Computed values

[r²SCAN] tetragonal YbRh₂Ge₂ (ytterbium rhodium germanide) [I4/mmm], (103) surface, Rh-terminated, with Ge beneath: surface energy γ = 1.33 J m-2
[r²SCAN] trigonal Hf₂NbC₃ (hafnium niobium carbide) [P3̄m1], (101̄1) surface, terminated by half a plane of Nb, with C beneath: surface energy γ = 2.59 J m-2
[r2SCAN+rVV10] trigonal Ba₃TeS₂(101̄1) surface [P3̄m1], terminated by half a plane of Te, with Ba beneath: surface energy γ = 0.61 J m-2
[r²SCAN] RbLiF2 [C2/c], (110) surface, ending in LiF over RbF: surface energy γ = 0.43 J m-2